Crystal  Symmetry  Method  Remark  E_f [eV atom⁻¹]
HfMnCoSn  F-43m  PET-OMat-S (machine-learned potential)  -  -0.23
BaHgCu2P2  P-3m1, #164  SevenNet-0 (machine-learned potential)  doubtful: it relaxed to a cell whose proportions differ from the given one's by over 8%  -0.28
Ti2Fe2Rh2InAl  P-4m2, #115  HSE06  -  -0.51
FeGa6Ge2  P-62m, #189  LDA  doubtful: it includes the strain energy of another functional's geometry  -0.03
Sr3Si2O7  I4/mmm, #139  SevenNet-0 (machine-learned potential)  -  -2.79
TiWMn4  F-43m, #216  r2SCAN-L  -  -0.10
ZrTaNi2Si4  P4mm, #99  BLYP  doubtful: it includes the strain energy of another functional's geometry  -0.35
Y2Co5P2  P4/mmm  LDA  -  -0.67
V2CrFe9  P4/mmm  MACE-MPA-0 (machine-learned potential)  -  0.00
NbCo6Cu5  Cmmm, #65  r2SCAN  doubtful: it relaxed to a cell whose proportions differ from the given one's by over 8%  0.12
SnMo3S2Te6  P3m1, #156  HSE06  doubtful: it includes the strain energy of another functional's geometry  -0.29
ZrSnTe4  Imm2, #44  optPBE-vdW  -  -0.54